Simulation summary

Formula	Space group	Theory	ΔE(VB1–VB2) [eV]
monoclinic niobium iron ruthenium antimonide Nb₂FeRuSb₂	No. 6	DFT-r2SCAN	0.02
SrSc4Si5O17	P21/m	DFT-r2SCAN	0.00
monoclinic CsK₂LaV₂O₈	No. 11	DFT-r2SCAN	0.00
monoclinic rubidium holmium thulium telluride Rb₃Ho₂TmTe₆	No. 12	r²SCAN+rVV10	0.00
KPbCl3	Cmcm	r²SCAN+rVV10	0.43
orthorhombic Ca₄N₂Te	No. 63	DFT-r2SCAN	0.00
monoclinic silver protactinium selenide AgPaSe₃	No. 12	r²SCAN+rVV10	0.11
monoclinic C₅H₄N₄O	No. 15	r²SCAN+rVV10	0.00
rhombohedral K₅ClF₄	No. 166	DFT-r2SCAN	0.00
rhombohedral BaSrSbI	No. 160	r²SCAN+rVV10	0.00
monoclinic lithium yttrium scandium telluride Li₂YScTe₄	No. 10	r²SCAN+rVV10	0.00
monoclinic lithium niobium oxide Li₅NbO₅	No. 12	DFT-r2SCAN	0.08
RbMgAsI6	P312	r²SCAN+rVV10	0.01
Ag3TaTe4	P-43m	r²SCAN+rVV10	0.00
orthorhombic ordered Rb₀.₅K₀.₅C	No. 62	DFT-r2SCAN	0.00
Sc2O2S	Fddd	DFT-r2SCAN	0.00
orthorhombic potassium thallium fluoride KTl₂F₇	No. 65	DFT-r2SCAN	0.01
phosgenite-type Pb₂(CO₃)Br₂	-	DFT-r2SCAN	0.00
C10H14N4O2	Cc	r²SCAN+rVV10	0.00
monoclinic potassium palladium hydride K₈Pd₃H₈	No. 12	DFT-r2SCAN	0.00
monoclinic rubidium terbium yttrium oxide Rb₃Tb₂YO₆	No. 12	DFT-r2SCAN	0.00
cubic Cs₂PbGeBr₆	No. 225	r²SCAN+rVV10	2.02
tetragonal sodium strontium zirconium fluoride Na₂SrZrF₈	No. 82	DFT-r2SCAN	0.00
triclinic C₂₀H₁₄F₄O₄	No. 2	r²SCAN+rVV10	0.02